Computed values

Calculations on substitutional Ho on the Ba site in Ba₇Zr(BO₃)₆ (R3̄) (3a site (0, 0, 0), most favorable growth conditions for the defect) with r2SCAN with HSE06 band edges (remark: further charges may be stable) yield a defect formation energy at mid-gap of -0.56 eV.

Calculations on Sb on Ge's site in CaMgGe2O6 (C2/c) (in the growth that favours it most) with r2SCAN with HSE06 band edges yield a defect formation energy at mid-gap of 1.29 eV.

Calculations on substitutional Mn on the Sc site in BaAgScSe₃ (P2₁/m) (in the growth limit that most favours this defect) with r2SCAN+rVV10 with HSE06 band edges yield a defect formation energy at mid-gap of 0.19 eV.

With r2SCAN with HSE06 band edges, we obtain for Cd on the Mg site in ordered Mg₀.₂₅Cd₀.₇₅O (Pmmm) (in the growth limit that most favours this defect) (remark: Its formation energy is below zero at every Fermi level, so either the crystal takes up this defect in bulk, or a competing phase that would limit it isn't listed) a defect formation energy at mid-gap of -0.55 eV.

Calculations on substitutional Mn on the Te site in Ag₆W₃O₈(TeO₃)₄ (C2/c) (at (0.08, 0.36, 0.04), Wyckoff 8f, μ_i from equilibrium with the crystal's decomposition phases) with r2SCAN with HSE06 band edges yield a defect formation energy at mid-gap of 2.07 eV.

With r2SCAN+rVV10 with HSE06 band edges, we obtain for the O vacancy in Ba₂OTe (P4/nmm) (in the growth limit that most favours this defect) (remark: further charges may be stable) a defect formation energy at mid-gap of -1.51 eV.

Calculations on Cl on O's site in GaGeO3 (P-31m) (in the growth that favours it most) with r2SCAN with HSE06 band edges yield a defect formation energy at mid-gap of 0.92 eV.

Calculations on substitutional F on the O site in niobium pentoxide (P1) (1a site (0.86, 0.31, 0.41), most favorable growth conditions for the defect) with r2SCAN with HSE06 band edges (remark: further charges may be stable) yield a defect formation energy at mid-gap of -0.90 eV.

With r2SCAN with HSE06 band edges, we obtain for substitutional Fe on the Bi site in Ag₃BiCd₂O₆ (C2/m) (equilibrated with the crystal's decomposition phases) a defect formation energy at mid-gap of 0.84 eV.

Calculations on substitutional Al on the Zr site in ZrGe₂O₆ (C2/c) (in the growth limit that most favours this defect) with r2SCAN with HSE06 band edges yield a defect formation energy at mid-gap of 0.90 eV.

Calculations on substitutional Nb on the Mo site in In₂MoO₄(TeO₃)₂ (P2₁/c) (in the growth limit that most favours this defect) with r2SCAN+rVV10 with HSE06 band edges yield a defect formation energy at mid-gap of 1.37 eV.

Calculations on substitutional Nb on the Te site in γ-tellurium dioxide (P2₁2₁2₁) (in the growth limit that most favours this defect) with r2SCAN with HSE06 band edges (remark: further charges may be stable) yield a defect formation energy at mid-gap of 1.68 eV.

Calculations on substitutional Nb on the Hf site in Ca₆HfO₈ (Fm3̄m) (in the growth limit that most favours this defect) with r2SCAN with HSE06 band edges yield a defect formation energy at mid-gap of -1.04 eV.

With r2SCAN with HSE06 band edges, we obtain for substitutional Al on the Si site in Sr₃Ta₆Si₄O₂₆ (P6̄2m) (in the growth limit that most favours this defect) (remark: further charges may be stable) a defect formation energy at mid-gap of 0.72 eV.

Calculations on N on O's site in BaZnP2O7 (P-1) (site 2i at 0.27 0.63 0.09, in the growth that favours it most) with r2SCAN with HSE06 band edges yield a defect formation energy at mid-gap of 1.48 eV.

Calculations on interstitial Ca in Ca2Ta2O7 (C2/m) (in the growth that favours it most) with r2SCAN with HSE06 band edges (remark: further charges may be stable) yield a defect formation energy at mid-gap of -0.36 eV.

Calculations on substitutional Hf on the Zr site in zirconium pyrophosphate (Pnnm) (in the growth limit that most favours this defect) with r2SCAN with HSE06 band edges (remark: The perfect crystal gains by a distortion that a defect or a carrier set off in another calculation, so it is probably unstable at 0 K, and these numbers are for the undistorted form) yield a defect formation energy at mid-gap of 0.20 eV.

With r2SCAN with HSE06 band edges, we obtain for a H interstitial in strontium nitride fluoride (Fd3̄m) (in the growth limit that most favours this defect) a defect formation energy at mid-gap of 0.07 eV.

Calculations on Ce on In's site in CuAu-ordered InGaP2 (P-4m2) (in the growth that favours it most) with r2SCAN with HSE06 band edges (remark: further charges may be stable) yield a defect formation energy at mid-gap of 2.46 eV.

Calculations on substitutional Mn on the Ti site in PbTi₃O₇ (P2₁/m) (at (0.55, 0.25, 0.9), Wyckoff 2e, for the growth condition that minimizes the defect's E_f) with r2SCAN with HSE06 band edges (remark: further charges may be stable) yield a defect formation energy at mid-gap of 0.25 eV.

With r2SCAN with HSE06 band edges, we obtain for a Fe interstitial in monoclinic zirconia (in the growth limit that most favours this defect) (remark: further charges may be stable) a defect formation energy at mid-gap of 1.50 eV.

Calculations on substitutional K on the Ba site in BaIn₂O₄ (P2₁/m) (in the growth limit that most favours this defect) with r2SCAN with HSE06 band edges (remark: further charges may be stable) yield a defect formation energy at mid-gap of 0.67 eV.

With r2SCAN with HSE06 band edges, we obtain for Ba on the Bi site in BaBi₂B₄O₁₀ (P2₁/c) (at (0.27, 0.65, 0.63), Wyckoff 4e, for the growth condition that minimizes the defect's E_f) (remark: further charges may be stable) a defect formation energy at mid-gap of 0.25 eV.

Calculations on substitutional Mo on the Nb site in rubidium niobate (P4mm) (in the growth limit that most favours this defect) with r2SCAN with HSE06 band edges (remark: further charges may be stable) yield a defect formation energy at mid-gap of -0.27 eV.